Compound	Symmetry	Theory	Remark	Result
CuSnBiSb	Pm, no. 6	LDA	doubtful: it includes the strain energy of another functional's geometry	E_form 0.30 eV per atom
TeAsBr	P3m1	PET-OMat-S+D3(BJ) (machine-learned potential)	-	compression modulus 22 GPa